Calculated properties

We ran r2SCAN+rVV10 on the (103) surface plane of YZrMn2C2 [P-4m2] and found that its γ_surf is 1.94 J m⁻².